First-principles data

## Co2NiPdSi4 in P1, No. 1, 1 + 1 superlattice
DFT-r2SCAN results
average distance from Pd to its 13 nearest neighbors: 2.611 Å